First-principles data

scalar-relativistic r2SCAN gives an isolated Cu⁰–Os⁰ atom pair (lowest-energy spin-unrestricted solution found) a net number of unpaired spins (1.6 Å apart) of 3, a net number of unpaired spins (1.8 Å apart) of 3, a net number of unpaired spins (2 Å apart) of 3 and a net number of unpaired spins (2.2 Å apart) of 3.

scalar-relativistic CCSD(T) predicts that an isolated Cl⁰–Cr⁰ atom pair (lowest-energy spin-unrestricted solution found) (remark: unlike r2SCAN's) has a net number of unpaired spins (1.2 Å apart) of 3, a net number of unpaired spins (1.3 Å apart) of 3 and a net number of unpaired spins (1.4 Å apart) of 3.

scalar-relativistic r2SCAN predicts that an isolated pair of neutral Si and Ti atoms (lowest electronic state found, spin-unrestricted) has a net number of unpaired spins (1.2 Å apart) of 2, a net number of unpaired spins (1.3 Å apart) of 2, a net number of unpaired spins (1.4 Å apart) of 2, a net number of unpaired spins (1.5 Å apart) of 2, a net number of unpaired spins (1.6 Å apart) of 2 and a net number of unpaired spins (1.8 Å apart) of 2.

scalar-relativistic r2SCAN gives an isolated pair of neutral Si and Os atoms (lowest electronic state found, spin-unrestricted) a net number of unpaired spins (0.25 Å apart) of 0.00, a net number of unpaired spins (0.3 Å apart) of 2, a net number of unpaired spins (0.35 Å apart) of 2, a net number of unpaired spins (0.4 Å apart) of 0.00, a net number of unpaired spins (0.45 Å apart) of 0.00 and a net number of unpaired spins (0.5 Å apart) of 0.00.